{"formula": "CuSbS", "sg": "Pnma", "xc": "r²SCAN", "states at the Fermi level per eV per atom of its element (Cu 3d)": 0.010, "states at the Fermi level per eV per atom of its element (Sb 5s)": 0.00, "states at the Fermi level per eV per atom of its element (Sb 5p)": 0.014, "states at the Fermi level per eV per atom of its element (S 3p)": 0.015}
{"formula": "KAgCu2Cl4", "sg": "I222", "xc": "r²SCAN+rVV10", "field gradient Vzz (K) [×10²¹ V/m²]": 0.40, "field gradient's asymmetry (K)": 0.54, "quadrupole coupling size (K) [MHz]": 0.584, "highest NQR line (K) [MHz]": 0.306, "field gradient Vzz (Ag) [×10²¹ V/m²]": -3.12, "field gradient's asymmetry (Ag)": 0.08}
{"formula": "Mg2ZnAl", "sg": "Amm2", "xc": "r²SCAN", "reflectance (450 nm) [%]": 82, "reflectance (550 nm) [%]": 83, "reflectance (633 nm) [%]": 80, "reflectance (650 nm) [%]": 79}
{"formula": "V2FeAl", "sg": "I4/mmm", "xc": "r²SCAN", "resistivity times mean free path along worst axis [×10⁻¹⁶ Ω m²]": 30.6, "spin polarisation of current [%]": 51}